crystal, symmetry, case, theory, result
bcc barium metal, -, -1.2% uniaxial strain along [111], DFT (r2SCAN), resistivity–mean free path product in the basal plane 25.62 10⁻¹⁶ Ω m²; ρ0 × λ (∥ c) 26.02 10⁻¹⁶ Ω m²; elastic strain energy 0.623 meV/atom; uniaxial stress σ (positive in tension) -0.248 GPa
δ-titanium dihydride, -, -1% biaxial strain in the (001) plane, DFT (PBEsol), resistivity–mean free path product in the basal plane 12.04 10⁻¹⁶ Ω m²; ρ0 × λ (∥ c) 11.24 10⁻¹⁶ Ω m²; elastic strain energy -0.677 meV/atom; direction-averaged in-plane stress σip (positive for tension) 0.786 GPa
ZrC2, P6/mmm, on the lattice of ZrB2, DFT (PBEsol), resistivity–mean free path product in the basal plane 6.546 10⁻¹⁶ Ω m²; ρ0 × λ (∥ c) 8.552 10⁻¹⁶ Ω m²
Au2K, P6/mmm, -, DFT (PBEsol), resistivity–mean free path product in the basal plane 17.59 10⁻¹⁶ Ω m²; ρ0 × λ (∥ c) 97.78 10⁻¹⁶ Ω m²
diyttrium carbide, R-3m, -, DFT (r2SCAN), resistivity–mean free path product in the basal plane 16.50 10⁻¹⁶ Ω m²; ρ0 × λ (∥ c) 50.59 10⁻¹⁶ Ω m²
WTaTiC3, I4mm, -, DFT (PBEsol), resistivity–mean free path product in the basal plane 7.421 10⁻¹⁶ Ω m²; ρ0 × λ (∥ c) 20.44 10⁻¹⁶ Ω m²; isotropic Poisson ratio (VRH) 0.230; longitudinal wave velocity of the polycrystalline aggregate 7.208 km s⁻¹; polycrystalline shear wave velocity 4.267 km s⁻¹; Debye temperature from elastic constants 645.4 K
RuTa2N3, P-62m, -, DFT (PBEsol), resistivity–mean free path product in the basal plane 19.50 10⁻¹⁶ Ω m²; ρ0 × λ (∥ c) 9.786 10⁻¹⁶ Ω m²; isotropic Poisson ratio (VRH) 0.364; longitudinal wave velocity of the polycrystalline aggregate 6.035 km s⁻¹; polycrystalline shear wave velocity 2.787 km s⁻¹; Debye temperature from elastic constants 422.0 K
alpha-nickel monosulfide, -, -, DFT (r2SCAN), resistivity–mean free path product in the basal plane 14.62 10⁻¹⁶ Ω m²; ρ0 × λ (∥ c) 7.137 10⁻¹⁶ Ω m²
NbVCN, P3m1, -, DFT (r2SCAN), resistivity–mean free path product in the basal plane 9.865 10⁻¹⁶ Ω m²; ρ0 × λ (∥ c) 10.38 10⁻¹⁶ Ω m²
AlCoRhTi, P4mm, -, DFT (PBEsol), resistivity–mean free path product in the basal plane 11.21 10⁻¹⁶ Ω m²; ρ0 × λ (∥ c) 36.88 10⁻¹⁶ Ω m²; isotropic Poisson ratio (VRH) 0.338; longitudinal wave velocity of the polycrystalline aggregate 6.292 km s⁻¹; polycrystalline shear wave velocity 3.114 km s⁻¹; Debye temperature from elastic constants 443.0 K
AlCuRu2, I-4m2, on the lattice of Ag2CuAl, DFT (r2SCAN), resistivity–mean free path product in the basal plane 10.79 10⁻¹⁶ Ω m²; ρ0 × λ (∥ c) 15.43 10⁻¹⁶ Ω m²
rock-salt TiC, Fm-3m, +1.6% biaxial strain in the (001) plane, DFT (PBEsol), resistivity–mean free path product in the basal plane 23.52 10⁻¹⁶ Ω m²; ρ0 × λ (∥ c) 24.55 10⁻¹⁶ Ω m²; elastic strain energy 9.159 meV/atom; direction-averaged in-plane stress σip (positive for tension) 9.046 GPa
palladium(II) sulfide, P6_3/mmc, -, DFT (PBEsol), resistivity–mean free path product in the basal plane 22.15 10⁻¹⁶ Ω m²; ρ0 × λ (∥ c) 8.545 10⁻¹⁶ Ω m²
face-centered cubic palladium, -, "+2.25% biaxial strain in the (001) plane, other dimensions held", DFT (r2SCAN), resistivity–mean free path product in the basal plane 4.584 10⁻¹⁶ Ω m²; ρ0 × λ (∥ c) 4.676 10⁻¹⁶ Ω m²; elastic strain energy 16.64 meV/atom; direction-averaged in-plane stress σip (positive for tension) 7.405 GPa
cubic lanthanum dihydride, -, -0.5% biaxial strain in the (001) plane, DFT (r2SCAN), resistivity–mean free path product in the basal plane 17.17 10⁻¹⁶ Ω m²; ρ0 × λ (∥ c) 17.47 10⁻¹⁶ Ω m²; elastic strain energy 0.221 meV/atom; direction-averaged in-plane stress σip (positive for tension) -0.473 GPa
AlB2-type TaB2, P6/mmm, -, PBE+rVV10L, resistivity–mean free path product in the basal plane 5.876 10⁻¹⁶ Ω m²; ρ0 × λ (∥ c) 5.673 10⁻¹⁶ Ω m²